compound, space group, theory, average volume per atom [Å³/atom]
Sb5 Sc6 Se1, "C2/m, No. 12", DFT-r2SCAN, 24.6
Mn1 Si1 Tc2, "Fm-3m, No. 225", DFT-r2SCAN, 12.9